Computed values

compound	symmetry	case	theory	distance from sulfur to the furthest atom in its first coordination sphere [angstrom]	mean transverse strain ε<sub>trans</sub> [%]
K<sub>2</sub>Hg<sub>3</sub>Ge<sub>2</sub>S<sub>8</sub>	C2	-3% uniaxial strain along [100]	DFT (PBEsol)	2.459	1.426